a-In-Ga-O (cation ratio In:Ga = 3:1), In atom (bonded to 6 O; to 5 O without the defect; 2.52 Å from the defect) at interstitial H (charge +1; as a hydroxyl; nearest metals Ga at 2.5 Å, In at 2.5 Å, Ga at 2.7 Å, In at 2.7 Å and Ga at 3.0 Å) by r2SCAN meta-GGA (remark: not checked against measurements; a learned potential made the glass; includes a lasting rearrangement of the glass; without the cell's charged background, about 0.2 eV higher per unit of positive charge; with the core hole its sign may differ) => initial-state In 1s binding-energy shift (relative to its element's mean in the defect-free film) 0.51 eV, initial-state In 1s binding-energy shift (relative to the same atom without the defect) 0.30 eV
amorphous In-Ga-Zn oxide (In:Ga:Zn = 2:1:3), In atom (bonded to 5 O and 1 H; to 6 O without the defect; 1.96 Å from the defect) at an O vacancy holding one H (charge +1; as H on metal; the missing O was bonded to 1 In, 1 Ga and 1 Zn; nearest metals Zn at 1.9 Å, In at 2.2 Å, In at 3.0 Å, Zn at 3.1 Å and Zn at 3.1 Å) by r2SCAN meta-GGA (remark: not checked against measurements; a learned potential made the glass; includes a lasting rearrangement of the glass; without the cell's charged background, about 0.2 eV higher per unit of positive charge; with the core hole its sign may differ) => initial-state In 1s binding-energy shift (relative to its element's mean in the defect-free film) 0.32 eV, initial-state In 1s binding-energy shift (relative to the same atom without the defect) 0.26 eV
a-In-Zn-O (cation ratio In:Zn = 5:1), In atom (with a share of the trapped electrons; neighbours O at 2.16, 2.26, 2.28 and 2.29 Å; nearest metal In at 2.86 Å; 1.73 Å from the defect) at an O vacancy with one H 2.1 Å away (charge -1; as H on metal; the missing O was bonded to 3 In; the metals nearest to the vacant site are In at 1.7 Å, In at 1.8 Å, In at 2.2 Å, In at 3.6 Å and In at 3.9 Å) by r2SCAN meta-GGA (remark: not checked against measurements; a learned potential made the glass; the structure isn't a minimum in HSE06; metals trap two of the electrons, and in HSE06 such forms are almost never as stable as charge +1; without the cell's charged background, about 0.2 eV higher per unit of positive charge; with the core hole its sign may differ) => initial-state In 1s binding-energy shift (relative to its element's mean in the defect-free film) 0.66 eV, initial-state In 1s binding-energy shift (relative to the same atom without the defect) 0.28 eV
amorphous phase of In-Ga-Zn-O with 1:4:1 cation stoichiometry, In atom (bonded to 6 O; 2.76 Å from the defect) at interstitial H (charge +1; as a hydroxyl; nearest metals Ga at 2.2 Å, Zn at 2.4 Å, Ga at 2.7 Å, In at 2.8 Å and In at 2.9 Å) by r2SCAN meta-GGA (remark: not checked against measurements; a learned potential made the glass; without the cell's charged background, about 0.2 eV higher per unit of positive charge; with the core hole its sign may differ) => initial-state In 1s binding-energy shift (relative to its element's mean in the defect-free film) -0.40 eV, initial-state In 1s binding-energy shift (relative to the same atom without the defect) 0.14 eV
a-In-Zn-O (cation ratio In:Zn = 2:1), In atom (bonded to 5 O; 2.97 Å from the defect) at interstitial H (charge -1; as a hydroxyl; nearest metals Zn at 2.4 Å, Zn at 2.7 Å, Zn at 2.7 Å, In at 2.8 Å and In at 2.9 Å) by r2SCAN meta-GGA (remark: not checked against measurements; a learned potential made the glass; it may ionize in a larger cell; metals trap two of the electrons, and in HSE06 such forms are almost never as stable as charge +1; includes a lasting rearrangement of the glass; without the cell's charged background, about 0.2 eV higher per unit of positive charge; with the core hole its sign may differ) => initial-state In 1s binding-energy shift (relative to its element's mean in the defect-free film) 0.29 eV, initial-state In 1s binding-energy shift (relative to the same atom without the defect) 0.01 eV
amorphous InGaZnO4, In atom (bonded to 4 O and 1 H; to 5 O without the defect; 1.67 Å from the defect) at an O vacancy holding one H (charge -1; as H on metal; the missing O was bonded to 3 In and 1 Zn; nearest metals In at 1.7 Å, Zn at 1.7 Å, In at 2.1 Å, In at 2.5 Å and Ga at 3.6 Å) by r2SCAN meta-GGA (remark: not checked against measurements; a learned potential made the glass; it may ionize in a larger cell; metals trap two of the electrons, and in HSE06 such forms are almost never as stable as charge +1; without the cell's charged background, about 0.2 eV higher per unit of positive charge; with the core hole its sign may differ) => initial-state In 1s binding-energy shift (relative to its element's mean in the defect-free film) 0.71 eV, initial-state In 1s binding-energy shift (relative to the same atom without the defect) 0.45 eV
a-In-Zn-O (cation ratio In:Zn = 1:5), In atom (bonded to 5 O; 3.58 Å from the defect) at an O vacancy (charge +2; the missing O was bonded to 4 Zn; nearest metals Zn at 1.9 Å, Zn at 2.2 Å, Zn at 2.5 Å, Zn at 2.5 Å and Zn at 3.3 Å) by r2SCAN meta-GGA (remark: not checked against measurements; a learned potential made the glass; without the cell's charged background, about 0.2 eV higher per unit of positive charge; with the core hole its sign may differ) => initial-state In 1s binding-energy shift (relative to its element's mean in the defect-free film) 0.20 eV, initial-state In 1s binding-energy shift (relative to the same atom without the defect) 0.08 eV
amorphous In-Ga-Zn oxide (In:Ga:Zn = 5:1:3), In atom (bonded to 6 O; 3.92 Å from the defect) at an O vacancy with one H 2.4 Å away (charge -1; as H on metal; the missing O was bonded to 2 In, 1 Ga and 1 Zn; the metals nearest to the vacant site are In at 1.5 Å, In at 1.8 Å, Zn at 2.6 Å, Ga at 2.9 Å and Zn at 3.7 Å) by r2SCAN meta-GGA (remark: not checked against measurements; a learned potential made the glass; it may ionize in a larger cell; metals trap two of the electrons, and in HSE06 such forms are almost never as stable as charge +1; without the cell's charged background, about 0.2 eV higher per unit of positive charge; with the core hole its sign may differ) => initial-state In 1s binding-energy shift (relative to its element's mean in the defect-free film) -0.27 eV, initial-state In 1s binding-energy shift (relative to the same atom without the defect) -0.01 eV